Computed values

We ran ωB97X-D3(BJ) on the transition state of the gas-phase reaction Hf(CH3O)(MeCp)2(CH3) + Si(NH2)4 → Hf(MeCp)2(CH3)(NH2) + Si(NH2)3(OCH3) (singlet path, step 2 of 2; second reactant: a molecular model of an amino group; surface modeled: silicon nitride) and found that its magnitude of the imaginary frequency is 125 cm-1 and its total Hirshfeld charge on the first reactant's atoms is 0.09 e.
When the vacancy in Si-I (minimum-energy configuration at every charge state) is calculated with hybrid DFT (HSE06), the relaxation volume (charge +1, Fermi level at the valence band top) is -9.4 Å³, the relaxation volume (charge +1, Fermi level at the conduction band bottom) is -12.3 Å³, the slope of the formation energy with tensile biaxial strain in the (001) plane (charge +1, Fermi level at the valence band top, minimum over orientations) is 40 meV/%, the slope of the formation energy with tensile biaxial strain in the (001) plane (charge +1, Fermi level at the valence band top, maximum over orientations) is 138 meV/%, the slope of the formation energy with tensile strain under uniaxial stress along [110] (charge +1, Fermi level at the valence band top, minimum over orientations) is -3 meV/% and the slope of the formation energy with tensile strain under uniaxial stress along [110] (charge +1, Fermi level at the valence band top, maximum over orientations) is 115 meV/%.